Q: What does PET-OMat-S (machine-learned potential) give for a neutral vacancy on the barium sublattice (V_Ba) (6-fold site) in Ba2Cd2Sb3 [C2/m] (28-atom cell, from the pure elements)?
A: The formation energy is 3.26 eV.

Q: What does HSE06+D3(BJ) give for a neutral S-on-Se antisite (next to 3 Pt) in Sn3PtS6Se2 [P3m1] (36-atom cell, from the pure elements) (remark: doubtful: it includes the strain energy of another functional's geometry)?
A: The formation energy is -0.04 eV.